Simulation summary

We ran PBEsol on HSE06 geometries on cobalt replacing aluminum in wurtzite aluminium nitride in No. 186 (charge -2, spin 1, about C1 symmetry, nucleus: Al with 4 N at 1.81 to 1.92 Å, 3.15 Å from the atom with the most spin) and found that its quadrupole coupling eQVzz/h of ²⁷Al is -6.81 MHz and its net spin on the atom (in its Voronoi cell) is -0.004 electrons.